Within HSEsol, orthorhombic perovskite NaCoF3(100) surface (thickness t = 8.4 Å) (remark: not the ground state) is found to have a largest single-site spin moment (m_max) of 2.735 μB.

Sn substituting for V in Sr3V2O8 (R-3m) (25% Sn) was studied in PBEsol+U+SOC (remark: doubtful: the cell's symmetry or starting geometry may have kept it from a lower structure), where its largest single-site spin moment (m_max) equals 0.265 μB.

Within DFT (r2SCAN), Al1 Cr1 Fe1 Hf1(110) surface (F-43m) (thickness t = 6.5 Å) (remark: doubtful: the cell isn't fully relaxed) is found to have a largest single-site spin moment (m_max) of 3.605 μB.

Cr1 F6 Tl2(10-11) surface (P-3m1) (thickness t = 10.4 Å) was studied in hybrid DFT (HSE06), where its largest single-site spin moment (m_max) equals 1.757 μB.

Within DFT-LDA, Ca3Mn2O7 (Cmc21) (remark: not the ground state) is found to have a largest single-site spin moment (m_max) of 2.559 μB.

Within DFT (PBEsol), C2 Cd1 Fe1 O6 (R-3) is found to have a largest single-site spin moment (m_max) of 3.588 μB.

Within DFT (PBEsol), europium(II) hydride (EuH2) (Pnma) is found to have a largest single-site spin moment (m_max) of 6.580 μB.

Ba1 F8 Mo2(010) surface (Immm) (thickness t = 4.2 Å) was studied in hybrid DFT (HSE06) (remark: not the ground state), where its largest single-site spin moment (m_max) equals 1.959 μB.

Within vdW-DF2, BaLa2FeS5 (I4/mcm) is found to have a largest single-site spin moment (m_max) of 3.095 μB.

A (100) film of Rb3NiO2 (about 9 Å thick) was studied in hybrid DFT (HSE06), where its largest single-site spin moment (m_max) equals 0.934 μB.

Pb(Mn) in Al4 Mn3 O12 Y1 (Im-3) (1-in-6 replacement) was studied in DFT (PBEsol) (remark: not the ground state), where its largest single-site spin moment (m_max) equals 3.659 μB.

Within hybrid DFT (HSE06), a (010) film of O4 Ta1 Ti1 (≈11-Å-thick layer, indices in the ordered crystal's lattice basis) is found to have a largest single-site spin moment (m_max) of 0.721 μB.

Within DFT (r2SCAN), Bi2 Ge1 Mn1 S6 (R3) (remark: not the ground state; doubtful: the moment doesn't fit the electron count, so bands are partly filled on this k-mesh) is found to have a largest single-site spin moment (m_max) of 3.444 μB.

Ag1 Cr1 Se3 Sr1 (P21/m) was studied in TASK, where its largest single-site spin moment (m_max) equals 3.561 μB.

C3 N3 V2 Zr4 (P3m1) was studied in hybrid DFT (HSE06), where its largest single-site spin moment (m_max) equals 1.646 μB.

A (001) slab of samarium oxyfluoride (SmOF) (Pnma) (thickness t = 10.2 Å) was studied in DFT (PBEsol), where its largest single-site spin moment (m_max) equals 4.944 μB.